Computed values

Crystal & Space group & Case & Functional & Remark & Formation energy [eV/atom] & expt. \\
\hline
LaYAg2 intermetallic & P4/mmm & - & PBEsol & - & -0.29 & - \\
calcium platinum arsenide CaPtAs & P-6m2 & - & LDA & doubtful: it includes the strain energy of another functional's geometry & -1.03 & - \\
Bi3Te2Se2 & C2/m & - & PET-MAD-S 1.6 (machine-learned potential) & - & -0.29 & - \\
HgGa2S2Se2 & C2 & - & LDA & doubtful: it includes the strain energy of another functional's geometry & -0.60 & - \\
HgGeSb2 & I-42d & - & r2SCAN+SOC & doubtful: it includes the strain energy of another functional's geometry & 0.05 & - \\
ZrSn2S4Se2 & C2/m & - & rVV10 & - & -0.79 & - \\
CdSiP2 & I-42d & - & HSE06 & - & -0.27 & formation enthalpy -108.8 kJ/mol \\
hafnium platinum sulfide Hf4PtS10 & C2/m & ultrathin sheet, 1-layer & r2SCAN+rVV10 & doubtful: it includes the strain energy of another functional's geometry & -1.51 & - \\
LaPd4Sn2 intermetallic & I4/mcm & - & HSE06 & doubtful: it includes the strain energy of another functional's geometry & -0.91 & - \\
Zr3Ti3Ge2P & P-62m & - & LDA & doubtful: it includes the strain energy of another functional's geometry & -1.02 & - \\
Pb4SSe3 & P2_1/m & - & PBEsol & - & -0.54 & - \\
lithium tetraselenophosphate & Pmn2_1 & - & BLYP & - & -0.88 & - \\